Compound; Theory; Remark; ΔE for adatom–surface atom exchange [eV]
isolated Co adatom on Mo(110) with 25% Ge in the top layer; r²SCAN+rVV10; the added element's arrangement is assumed; -0.715
isolated Mo adatom on Al(111) with 25% Ge in the top layer; r²SCAN+rVV10; "the adatom is metastable, as it's lower once it enters or rearranges the surface; functionals disagree on its spin; the added element's arrangement is assumed"; -2.334